Calculated properties

MEAM (force field) run on Fe3Co2 in P-3m1, no. 164, biaxial ε∥ = -4.5%, (0001) plane finished: ΔE vs. the undeformed cell = 67.21 meV atom⁻¹, average in-plane stress (tensile positive) = -19.47 GPa
HSE06+D3(BJ) run on AlSe2 in P-3m1 (remark: doubtful: it includes the strain energy of another functional's geometry) finished: ΔE (vs. P1 phase) = 117.1 meV atom⁻¹
WC run on tantalum disulfide, 2D sheet, uniaxially strained in-plane by -1.2%, normal to a shortest lattice vector finished: calculated E_gap = 0.00 eV
DFT-LDA run on Ni7Li3 in C2/m, no. 12 finished: mean density of states in a window of roughly ±0.2 eV centred on EF = 1.243 states/eV per atom, near-EF spin polarization = -23.17 %, max. atomic spin moment ms = 0.366 Bohr magnetons
WC run on Sc3CoCu2 in P4/mmm, no. 123 finished: mean density of states in a window of roughly ±0.2 eV centred on EF = 0.715 states/eV per atom, near-EF spin polarization = 0.00 %, max. atomic spin moment ms = 0.485 Bohr magnetons
GGA-PBEsol run on ordered In0.75Ga0.25P in Amm2, no. 38, biaxial ε∥ = +2.25%, (001) plane finished: lowest optical phonon frequency at Γ (imaginary shown as negative) = 52.98 cm-1
PET-MAD-S 1.6 (machine-learned potential) run on MgB2GeN4 in I-42m, no. 121 finished: lowest optical phonon frequency at Γ (imaginary shown as negative) = 322.3 cm-1
r²SCAN run on Na4AlGaF10 in C2/m, no. 12 finished: photon energy at which the absorption coefficient reaches 10 μm⁻¹ = 7.975 eV, optical reflectivity at a wavelength of 589 nm = 2.087 %, optical constant n at 589 nm = 1.338, k at 589 nm = 0.000, optical constant n at 193 nm = 1.427, k at 193 nm = 0.000
MS1 run on Al7P2AsSb4 in R3m, no. 160 (remark: doubtful: it includes the strain energy of another functional's geometry) finished: heat of formation = -0.37 eV atom⁻¹
PET-MAD-S 1.6+D3(BJ) (machine-learned potential) run on ordered Mg0.5Zn0.5Se in R3m, no. 160, biaxial ε∥ = +0.8%, (10-10) plane finished: volume = 24.3 Å3/atom
SevenNet-0 (machine-learned potential) run on LiBa2AgP2 in P-6m2, no. 187 finished: lowest optical phonon frequency at Γ (imaginary shown as negative) = 53.74 cm-1
PBE+U run on K2Sb2Fe2O7 in P-3m1 finished: a = 5.937 Å, c lattice constant = 8.408 Å
WC run on Chevrel-phase Mo3S4, under 3 GPa pressure finished: calculated E_gap = 0.00 eV; vs expt.: Mo3S4 (Mo6PbS8 type, R-3) at ambient pressure: band gap = 0 eV (a metal, no gap)
GGA-PBEsol run on CaAu3Ni2 in P6/mmm, no. 191 finished: net spin moment = 0.05 μB/atom
r²SCAN run on Pb3GeSe4 in I4/mmm, no. 139 finished: volume = 27.8 Å3/atom
HSE run on Ti3VMo4Pd4 in Pmm2 (remark: doubtful: it includes the strain energy of another functional's geometry) finished: relative energy vs. I4mm ordering = -0.654 meV atom⁻¹